First-principles data

Al4Ga3InSe8 (P3m1)
functional: LDA
computed direct band gap: 1.119 eV

PbAgSr (P-62m)
functional: r2SCAN
mass density: 7.877 g/cm^3
average nearest-neighbor distance: 3.148 Å
lattice parameter along the a axis: 8.366 Å
lattice constant c: 4.202 Å
⟨d_NN⟩ (Pb site, 12-fold coordination): 3.452 Å

AgPAsN (C2), C2 chemical order, 50% hetero-pairs
functional: LDA
remark: doubtful: it includes the strain energy of another functional's geometry
total-energy difference E − E(ordered I212121): 87.00 meV per atom

Mg2BeSeTe2 (Imm2), (010) plane strained biaxially by -2.4%
functional: r2SCAN
onset energy of strong light absorption (abs. coeff. 10/μm): 4.072 eV
reflectivity at 589 nm: 18.97 %
refractive index at 589 nm: 2.543
k (589 nm): 0.003
refractive index at 193 nm: 1.973
k (193 nm): 2.442

Fe3CaO4 (R-3c)
functional: r2SCAN
magnetic moment: 0.00 μB per atom

SnAlCu6 (P-6m2)
functional: r2SCAN
volume: 13.1 Å^3/atom

V6N (P-31m), on the lattice of Mn6N
functional: r2SCAN
mean density of states in a window of roughly ±0.2 eV centred on E_F: 1.133 states/eV per atom

YSc2GaC (P4/mmm)
functional: r2SCAN-L
formation energy: -0.69 eV atom⁻¹